Calculated properties

Formula	Space group	Theory	Theoretical energy band gap [eV]
CaMgS2	P4/mmm	HSE06	3.16